r²SCAN ΔSCF on r²SCAN+rVV10 geometries gives a surface Ti atom (bonded to 5 N, and to F of the adsorbate; 0.1 Å below the adsorbate-free surface's top heavy atom; one of 2 alike) beside intact adsorbed BF3 on clean TiN(100) surface (adsorbate coverage of 0.86 per nm²) (remark: its lab check passed, but had no case like this) a core-level Ti 2p3/2 binding-energy shift (relative to the substrate's own line) of 0.14 eV, an initial-state part of the Ti 2p3/2 shift (relative to the substrate's own line) of 0.24 eV and a final-state (screening) part of the Ti 2p3/2 shift (relative to the substrate's own line) of -0.10 eV.